First-principles data

At the r2SCAN level, ordered GaSb$_{0.25}$As$_{0.75}$ (P3m1, No. 156) shows an atomic volume of 24.3 Å3/atom.
At the PBE+D3 level, ordered Mg$_{0.25}$Zn$_{0.25}$Cd$_{0.5}$Se (Pc, No. 7) (2/2 superlattice) shows a computed bandgap energy of 1.04 eV.
According to PET-OMat-S (machine-learned potential), CsSnIClBr (Pmmm, No. 47) (3/3 superlattice) has an atomic volume of 42.5 Å3/atom.
At the PBE+D3(BJ) level, Sb$_2$SSeI$_2$ (Pmn2$_1$, No. 31) shows a computed bandgap energy of 1.43 eV.